Simulation summary

formula	system	method	remark	polarization induced by 1 MV/cm (normal to the film, in the softer sense) [μC/cm²]	energy density stored at 1 MV/cm (normal to the film, in the softer sense) [J/cm³]
Sr-site-substituted SrTiO3 in the perovskite structure (1 Ba per 4 f.u.)	(001) film at -1% biaxial strain, space group P4mm, pseudocubic axes a ≤ b, single domain at 0 K and fixed strain	GGA-PBEsol	the same calculation in r2SCAN+rVV10 missed its lab check; for one orientation of the dopants; the cell is polar, so this may be a frozen ferroelectric's response; its symmetry isn't settled; r2SCAN+rVV10 missed a lab check of how strain shifts anatase's soft mode; omits the quantum motion that keeps real SrTiO3 non-polar	5.74	3.09
SrTiO3 in its perovskite form	(110) film at -2% biaxial strain, space group Imm2, pseudocubic axes a ≤ b, single domain at 0 K and fixed strain	r²SCAN+rVV10 with PBEsol's Born charges and ε∞	this method missed its lab check; functionals disagree on whether it's polar; seems to include a switch that may be irreversible; the cell is polar, so this may be a frozen ferroelectric's response; r2SCAN+rVV10 missed a lab check of how strain shifts anatase's soft mode; omits the quantum motion that keeps real SrTiO3 non-polar	27.22	5.87
perovskite SrTiO3 with 1 Sr replaced by La and 1 Ti by Al in a supercell of 4 formula units	lowest arrangement found, (110) film at 0% biaxial strain, space group P1, pseudocubic axes a ≤ b, single domain at 0 K and fixed strain	GGA-PBEsol	the same calculation in r2SCAN+rVV10 missed its lab check; for one orientation of the dopants; seems to include a switch that may be irreversible; the cell is polar, so this may be a frozen ferroelectric's response; r2SCAN+rVV10 missed a lab check of how strain shifts anatase's soft mode; omits the quantum motion that keeps real SrTiO3 non-polar	17.79	5.02
r-TiO2 (rutile phase)	(101) film clamped to the lattice of SnO2, space group Pc, the ideal rutile cell's axes, single domain at 0 K and fixed strain	r²SCAN+rVV10 with PBEsol's Born charges and ε∞	this method missed its lab check; the cell is polar, so this may be a frozen ferroelectric's response; r2SCAN+rVV10 missed a lab check of how strain shifts anatase's soft mode; undoped rutile TiO2 comes out much too soft	17.92	9.10
SrTiO3 in its perovskite form	(001) film clamped to the lattice of SrVO3, space group I4cm, pseudocubic axes a ≤ b, single domain at 0 K and fixed strain	LDA	the same calculation in r2SCAN+rVV10 missed its lab check; seems to include a switch that may be irreversible; the cell is polar, so this may be a frozen ferroelectric's response; r2SCAN+rVV10 missed a lab check of how strain shifts anatase's soft mode; omits the quantum motion that keeps real SrTiO3 non-polar	41.89	2.93
rock-salt MgO supercell with 4 of its 16 Mg atoms replaced by Be	one quasi-random cell, (001) film clamped to the lattice of TiN, space group P1, pseudocubic axes a ≤ b, single domain at 0 K and fixed strain	r²SCAN+rVV10 with PBEsol's Born charges and ε∞	not checked against measurements; r2SCAN+rVV10 missed a lab check of how strain shifts anatase's soft mode; r2SCAN+rVV10 misses the rise in permittivity seen in real (Be,Mg)O films	0.70	0.35
oxygen-deficient Al-doped rutile TiO2 (2 Ti-site Al and 1 O vacancy in 8 f.u.)	lowest arrangement found, (110) film at +2% biaxial strain, space group Cm, the ideal rutile cell's axes a ≤ b, single domain at 0 K and fixed strain	LDA	the same calculation in r2SCAN+rVV10 missed its lab check; the field probably drives it into or near another form; the cell is polar, so this may be a frozen ferroelectric's response; r2SCAN+rVV10 missed a lab check of how strain shifts anatase's soft mode; undoped rutile TiO2 comes out much too soft	19.68	12.38
oxygen-deficient Al-doped rutile TiO2 (2 Ti-site Al and 1 O vacancy in 16 f.u.)	lowest arrangement found, (110) film clamped to the lattice of MoO2, space group P1, the ideal rutile cell's axes a ≤ b, single domain at 0 K and fixed strain	LDA	the same calculation in r2SCAN+rVV10 missed its lab check; the rutile cell can't hold a distortion that may lower it; functionals disagree on whether it's polar; for one orientation of the dopants; the cell is polar, so this may be a frozen ferroelectric's response; r2SCAN+rVV10 missed a lab check of how strain shifts anatase's soft mode; undoped rutile TiO2 comes out much too soft	3.86	1.92
NaTaO3 in its perovskite form	(001) film at -3% biaxial strain, space group Pna21, pseudocubic axes a ≤ b, single domain at 0 K and fixed strain	GGA-PBEsol	the same calculation in r2SCAN+rVV10 missed its lab check; seems to include a switch that may be irreversible; the cell is polar, so this may be a frozen ferroelectric's response; r2SCAN+rVV10 missed a lab check of how strain shifts anatase's soft mode; the soft mode is very sensitive to the pseudopotentials	43.36	2.85
oxygen-deficient Al-doped rutile TiO2 (2 Ti-site Al and 1 O vacancy in 16 f.u.)	lowest arrangement found, (110) film strained 50% of the way to the lattice of SnO2, space group Cm, the ideal rutile cell's axes a ≤ b, single domain at 0 K and fixed strain	GGA-PBEsol	the same calculation in r2SCAN+rVV10 missed its lab check; the rutile cell can't hold a distortion that may lower it; for one orientation of the dopants; the cell is polar, so this may be a frozen ferroelectric's response; r2SCAN+rVV10 missed a lab check of how strain shifts anatase's soft mode; undoped rutile TiO2 comes out much too soft	3.68	1.83
Sr-site-substituted SrTiO3 in the perovskite structure (4 Ca per 8 f.u.)	one quasi-random cell, (111) film at 0% biaxial strain, space group P1, pseudocubic axes a ≤ b ≤ c, single domain at 0 K and fixed strain	GGA-PBEsol	the same calculation in r2SCAN+rVV10 missed its lab check; the perovskite cell's tilts and polarity may come from its cation order; seems to include a switch that may be irreversible; the cell is polar, so this may be a frozen ferroelectric's response; r2SCAN+rVV10 missed a lab check of how strain shifts anatase's soft mode; omits the quantum motion that keeps real SrTiO3 non-polar	19.96	6.34
Sr-site-substituted SrTiO3 in the perovskite structure (4 Ca per 8 f.u.)	one quasi-random cell, (001) film clamped to the lattice of LaNiO3, space group Pm, pseudocubic axes a ≤ b, single domain at 0 K and fixed strain	r²SCAN+rVV10 with PBEsol's Born charges and ε∞	this method missed its lab check; the perovskite cell's tilts and polarity may come from its cation order; for one orientation of the dopants; the cell is polar, so this may be a frozen ferroelectric's response; r2SCAN+rVV10 missed a lab check of how strain shifts anatase's soft mode; omits the quantum motion that keeps real SrTiO3 non-polar	6.41	3.53
perovskite SrTiO3 with 1 Zr for Ti in 4 formula units	(110) film at -2% biaxial strain, space group P1, pseudocubic axes a ≤ b, single domain at 0 K and fixed strain	r²SCAN+rVV10 with PBEsol's Born charges and ε∞	this method missed its lab check; for one orientation of the dopants; seems to include a switch that may be irreversible; the cell is polar, so this may be a frozen ferroelectric's response; r2SCAN+rVV10 missed a lab check of how strain shifts anatase's soft mode; omits the quantum motion that keeps real SrTiO3 non-polar	33.44	2.37
Sr-site-substituted SrTiO3 in the perovskite structure (4 Ba per 8 f.u.)	one quasi-random cell, (111) film at +2% biaxial strain, space group Cc, pseudocubic axes a ≤ b ≤ c, single domain at 0 K and fixed strain	r²SCAN+rVV10 with PBEsol's Born charges and ε∞	this method missed its lab check; for one orientation of the dopants; the cell is polar, so this may be a frozen ferroelectric's response; r2SCAN+rVV10 missed a lab check of how strain shifts anatase's soft mode; omits the quantum motion that keeps real SrTiO3 non-polar	4.74	2.37
oxygen-deficient Al-doped rutile TiO2 (2 Ti-site Al and 1 O vacancy in 16 f.u.)	lowest arrangement found, (110) film at -2% biaxial strain, space group Fmm2, the ideal rutile cell's axes a ≤ b, single domain at 0 K and fixed strain	r²SCAN+rVV10 with PBEsol's Born charges and ε∞	this method missed its lab check; the rutile cell can't hold a distortion that may lower it; for one orientation of the dopants; the cell is polar, so this may be a frozen ferroelectric's response; r2SCAN+rVV10 missed a lab check of how strain shifts anatase's soft mode; undoped rutile TiO2 comes out much too soft	5.29	2.93
Sr-site-substituted SrTiO3 in the perovskite structure (3 Ba per 4 f.u.)	lowest arrangement found, (111) film clamped to the lattice of SrRuO3, space group Pm, pseudocubic axes a ≤ b ≤ c, single domain at 0 K and fixed strain	LDA	the same calculation in r2SCAN+rVV10 missed its lab check; for one orientation of the dopants; seems to include a switch that may be irreversible; the cell is polar, so this may be a frozen ferroelectric's response; r2SCAN+rVV10 missed a lab check of how strain shifts anatase's soft mode; omits the quantum motion that keeps real SrTiO3 non-polar	45.01	4.40
rutile TiO2 with 1 Al for Ti and 1 interstitial H in 8 formula units	lowest arrangement found, (101) film clamped to the lattice of MoO2, space group P1, the ideal rutile cell's axes, single domain at 0 K and fixed strain	GGA-PBEsol	the same calculation in r2SCAN+rVV10 missed its lab check; for one orientation of the dopants; the cell is polar, so this may be a frozen ferroelectric's response; r2SCAN+rVV10 missed a lab check of how strain shifts anatase's soft mode; undoped rutile TiO2 comes out much too soft	6.61	3.31
rock-salt MgO supercell with 1 of its 16 Mg atoms replaced by Be	(111) film at 0% biaxial strain, space group R3m, pseudocubic axes a ≤ b ≤ c, single domain at 0 K and fixed strain	GGA-PBEsol	not checked against measurements; r2SCAN+rVV10 missed a lab check of how strain shifts anatase's soft mode; r2SCAN+rVV10 misses the rise in permittivity seen in real (Be,Mg)O films	0.83	0.41
rutile-phase TiO2 with 1 substitutional Sn on the Ti sublattice per 8-formula-unit supercell	(110) film clamped to the lattice of IrO2, space group P1, the ideal rutile cell's axes a ≤ b, single domain at 0 K and fixed strain	LDA	the same calculation in r2SCAN+rVV10 missed its lab check; seems to include a switch that may be irreversible; the cell is polar, so this may be a frozen ferroelectric's response; r2SCAN+rVV10 missed a lab check of how strain shifts anatase's soft mode; undoped rutile TiO2 comes out much too soft	25.73	6.07
oxygen-deficient Sc-doped rutile TiO2 (2 Ti-site Sc and 1 O vacancy in 8 f.u.)	lowest arrangement found, (110) film clamped to the lattice of RuO2, space group Imm2, the ideal rutile cell's axes a ≤ b, single domain at 0 K and fixed strain	r²SCAN+rVV10 with PBEsol's Born charges and ε∞	this method missed its lab check; for one orientation of the dopants; r2SCAN+rVV10 missed a lab check of how strain shifts anatase's soft mode; undoped rutile TiO2 comes out much too soft	1.51	0.75
rock-salt MgO supercell with 4 of its 16 Mg atoms replaced by Be	one quasi-random cell, (001) film at 0% biaxial strain, space group P1, pseudocubic axes a ≤ b, single domain at 0 K and fixed strain	r²SCAN+rVV10 with PBEsol's Born charges and ε∞	not checked against measurements; r2SCAN+rVV10 missed a lab check of how strain shifts anatase's soft mode; r2SCAN+rVV10 misses the rise in permittivity seen in real (Be,Mg)O films	0.79	0.40
perovskite SrTiO3 with 1 Sr replaced by La and 1 Ti by Al in a supercell of 4 formula units	lowest arrangement found, (111) film clamped to the lattice of SrRuO3, space group P1, pseudocubic axes a ≤ b ≤ c, single domain at 0 K and fixed strain	r²SCAN+rVV10 with PBEsol's Born charges and ε∞	this method missed its lab check; functionals disagree on how polar it is; for one orientation of the dopants; the cell is polar, so this may be a frozen ferroelectric's response; r2SCAN+rVV10 missed a lab check of how strain shifts anatase's soft mode; omits the quantum motion that keeps real SrTiO3 non-polar	12.18	4.81
perovskite BaTiO3	(001) film at -3% biaxial strain, space group P4mm, pseudocubic axes a ≤ b, single domain at 0 K and fixed strain	GGA-PBEsol	the same calculation in r2SCAN+rVV10 missed its lab check; the cell is polar, so this may be a frozen ferroelectric's response; r2SCAN+rVV10 missed a lab check of how strain shifts anatase's soft mode	1.74	0.88
r-TiO2 (rutile phase)	(101) film strained 50% of the way to the lattice of MoO2, space group P1, the ideal rutile cell's axes, single domain at 0 K and fixed strain	LDA	the same calculation in r2SCAN+rVV10 missed its lab check; its symmetry isn't settled; r2SCAN+rVV10 missed a lab check of how strain shifts anatase's soft mode; undoped rutile TiO2 comes out much too soft	28.50	10.93